Within DFT-r2SCAN, Na2MgSiS4 (I-42m) (remark: without LO-TO splitting) is found to have a highest optical phonon frequency at Γ of 519 1/cm.

Within DFT-HSE06, chalcopyrite GaAlAs2 (remark: doubtful: it includes the strain energy of another functional's geometry) is found to have a formation enthalpy of -0.55 eV per atom.

TiNi2Si2 (Fmmm) was studied in MS-B86bl, where its density of states N(E) averaged over approximately E_F ± 0.4 eV equals 0.663 states/eV per atom.

In2Ga2N3As (Pmm2) was studied in DFT-PBEsol, where its density of states N(E) averaged over approximately E_F ± 0.2 eV equals 0.115 states/eV per atom, its arithmetic mean of the Voigt and Reuss shear moduli equals 45.16 GPa, its polycrystalline Young's modulus (Hill) equals 120.4 GPa, its isotropic Poisson ratio (VRH) equals 0.333, its Vickers hardness predicted by an empirical model equals 6.819 GPa and its polycrystalline longitudinal sound velocity equals 5.309 km/s.